[DFT (PBEsol)] intermetallic AlCu [C2/m], (100) facet, d_slab = 7.6 Å: surface energy per unit area = 1.45 J/m²
[r2SCAN meta-GGA] intermetallic NbRu₂Al [P4/mmm], neutral Ru vacancy (VRu), 32-atom supercell, referenced to the pure elements (remark: doubtful: it includes the strain energy of another functional's geometry): E_form = 2.17 eV